Computed values

Mn3HF5 (space group No. 31) by r²SCAN+U -> shear elastic modulus 29 GPa, elastic modulus 78 GPa
La2CeAs3 (space group No. 164) by r2SCAN meta-GGA -> magnitude of the spin polarization at the Fermi level 0.0 %